First-principles data

| crystal | space group | case | theory | remark | result | lab value |
|---|---|---|---|---|---|---|
| TiZrCaPbO₆ | I-4, tetragonal | - | AM05 | - | calculated band gap 2.53 eV | - |
| Sn₃SiC₄ | P-43m, cubic | - | PET-OMAD-S (machine-learned potential) | - | volume 14.3 Å³/atom | - |
| CuBa₂O₂Cl | R-3m, rhombohedral | - | DFT (PBEsol) | - | lattice constant a 4.258 Å; lattice constant c 28.07 Å | a = 4.264, c = 28.57 Å (X-ray diffraction) |
| CO₂ (0001) surface | P3₁21, trigonal | film thickness 6.1 Å | DFT (PBEsol) | - | surface energy -0.78 J/m2 | - |
| rock-salt InSe | Fm-3m, cubic | - | r2SCAN meta-GGA | - | calculated band gap 0.00 eV | InSe (phase not stated): band gap = 1.3 eV (300 K) |
| FeTeS (010) surface | P2₁/c, monoclinic | film thickness 5.9 Å | DFT (PBE) | doubtful | surface energy 0.33 J/m2 | - |
| AlMoB MAB phase | - | neutral point defect V_Mo, 30-site supercell | r²SCAN+rVV10 | - | density of states within about 0.4 eV of the Fermi level 0.272 states/eV per atom | - |
| Bi₄S₃Te₃ (010) surface | Cm, monoclinic | film thickness 4.2 Å | MACE-MPA-0 (machine-learned potential) | - | surface energy 0.23 J/m2 | - |